With PBEsol, we obtain for a neutral Ag vacancy in Sc6CoAg2 (Amm2) (27-atom cell) a density of states within about 0.4 eV of the Fermi level of 1.435 states/eV per atom.
Calculations on a neutral P interstitial in NiAs-type AlP (P63/mmc) (48-atom cell) with LDA yield a density of states within about 0.4 eV of the Fermi level of 0.141 states/eV per atom.
With r2SCAN+SOC, we obtain for zirconium at the tantalum position in HfTaAg (P4/nmm) (1 of 8 replaced) a density of states within about 0.4 eV of the Fermi level of 0.807 states/eV per atom.
Calculations on Nb2RuB2 (P4/mnc) with r2SCAN yield a density of states within about 0.4 eV of the Fermi level of 0.528 states/eV per atom.
With r2SCAN-L, we obtain for C substituting for B in Sc2NbB6 (P6/mmm) (8.33% C) (remark: doubtful: the average over energy may be far from the value at the Fermi level itself, and can even change the other way) a density of states within about 0.4 eV of the Fermi level of 0.121 states/eV per atom.
Calculations on Ge₅Se₆ (C2/m) with r2SCAN-L yield a density of states within about 0.4 eV of the Fermi level of 0.450 states/eV per atom.
Calculations on La₆PtSe₃S₂ (P-1) with r2SCAN+SOC yield a density of states within about 0.4 eV of the Fermi level of 0.571 states/eV per atom.
With HISS, we obtain for Sc₂Co₃Ga (P6₃/mmc) a density of states within about 0.4 eV of the Fermi level of 0.366 states/eV per atom, a spin polarisation near the Fermi level of -34.47 % and a largest spin moment on one atom of 1.952 μB.
With mTASK, we obtain for alpha-iron disilicide a density of states within about 0.4 eV of the Fermi level of 0.339 states/eV per atom.
Calculations on hexagonal zirconium monophosphide (P6₃/mmc) with r2SCAN yield a density of states within about 0.4 eV of the Fermi level of 0.311 states/eV per atom.
With r2SCAN, we obtain for Nb₅MoC₃N₃ (P3m1) a density of states within about 0.4 eV of the Fermi level of 0.366 states/eV per atom.
Calculations on a neutral phosphorus vacancy in Hf₄GePN₂ (P-6m2) (32 atoms/cell) with r2SCAN yield a density of states within about 0.4 eV of the Fermi level of 0.383 states/eV per atom.
Calculations on a neutral V vacancy in Hf2NbVN4 (Cm) (32-atom cell) with OFR2 yield a density of states within about 0.4 eV of the Fermi level of 0.262 states/eV per atom.
Calculations on a neutral gold antisite on the palladium site in PdAuSnBi (P3m1) (36 atoms/cell) with HISS yield a density of states within about 0.4 eV of the Fermi level of 0.350 states/eV per atom.
With r2SCAN, we obtain for Zr₁₇ZnO₁₈ (R3) a density of states within about 0.4 eV of the Fermi level of 0.245 states/eV per atom.
With LDA, we obtain for a neutral silicon vacancy (site 3 of 6) in SnSi₃C₂Ge₂ (Pm) (32 atoms/cell) a density of states within about 0.4 eV of the Fermi level of 0.170 states/eV per atom.
With vdW-DF2, we obtain for a neutral Ti-on-Sc antisite in ScTi2Al4 (I4/mmm) (28-atom cell) a density of states within about 0.4 eV of the Fermi level of 0.933 states/eV per atom.
Calculations on a neutral native zirconium interstitial in MgZr₆N (P-1) (24 atoms/cell) with PBEsol yield a density of states within about 0.4 eV of the Fermi level of 0.961 states/eV per atom.
Calculations on PtCu₂Al (I-4m2) with PBEsol yield a density of states within about 0.4 eV of the Fermi level of 0.343 states/eV per atom.
With PBEsol, we obtain for Au substituting for Mg (14-fold site) in BaMg6Al2 (P4/mmm) (8.33% Au) a density of states within about 0.4 eV of the Fermi level of 0.460 states/eV per atom.
With OFR2, we obtain for indium at the palladium position (site 2 of 3) in Pd₅AuAl₆ (P2/m) (1 of 20 replaced) a density of states within about 0.4 eV of the Fermi level of 0.257 states/eV per atom.
With r2SCAN+SOC, we obtain for Ca2Pd2In (C2/c) a density of states within about 0.4 eV of the Fermi level of 0.398 states/eV per atom.
Calculations on Si₂CGe (Pmm2) with r2SCAN+rVV10 yield a density of states within about 0.4 eV of the Fermi level of 0.091 states/eV per atom.
Calculations on a neutral Si vacancy (next to 4 Co, 1 Pd and 4 Pt) in Co2PtPdSi2 (P4mm) (24-atom cell) with PBEsol+SOC yield a density of states within about 0.4 eV of the Fermi level of 0.875 states/eV per atom, a net spin moment of the cell of 5.153 μB, a largest spin moment on one atom of 1.192 μB and a largest orbital moment on one atom, in size of 0.048 μB.
Calculations on a neutral sulfur vacancy (site 1 of 4) in NbMoS₂Se₂ (Pm) (24 atoms/cell) with r2SCAN yield a density of states within about 0.4 eV of the Fermi level of 0.458 states/eV per atom.
Calculations on Ge substituting for In in Sc3In2Al (P4/mmm) (1 in 8) with HSE06 yield a density of states within about 0.4 eV of the Fermi level of 0.599 states/eV per atom.
With GAM, we obtain for a neutral titanium vacancy in TiCo₇ (Fm-3m) (32 atoms/cell) (remark: doubtful) a density of states within about 0.4 eV of the Fermi level of 1.159 states/eV per atom, a spin polarisation near the Fermi level of -75.72 %, a net spin moment of the cell of 43.18 μB and a largest spin moment on one atom of 1.973 μB.
Calculations on a neutral palladium vacancy (site 2 of 2) in HfFePd₆ (P6₃/mmc) (32 atoms/cell) with PBEsol yield a density of states within about 0.4 eV of the Fermi level of 0.593 states/eV per atom, a spin polarisation near the Fermi level of -29.71 %, a net spin moment of the cell of 16.17 μB and a largest spin moment on one atom of 3.403 μB.
With HSE06, we obtain for zinc at the manganese position (next to 6 Fe and 6 Mn) in Mn₂Fe₅Co (P3m1) (25% Zn-doped) a density of states within about 0.4 eV of the Fermi level of 0.438 states/eV per atom, a spin polarisation near the Fermi level of -45.71 %, a net spin moment of the cell of 46.1 μB and a largest spin moment on one atom of 4.031 μB.
With r2SCAN, we obtain for Hf9Zr3N5F (Cm) (middle pair) a density of states within about 0.4 eV of the Fermi level of 0.517 states/eV per atom.
With r2SCAN+SOC, we obtain for platinum at the iridium position in Zr₂V₃Ir (R-3m) (12.5% Pt-doped) (remark: doubtful: the average over energy may be far from the value at the Fermi level itself, and can even change the other way) a density of states within about 0.4 eV of the Fermi level of 0.785 states/eV per atom.
With r2SCAN+SOC, we obtain for Zn substituting for Al (next to 6 Ni) in Pt2Ni2Cu2Al9 (P-3m1) (1 in 27) a density of states within about 0.4 eV of the Fermi level of 0.207 states/eV per atom.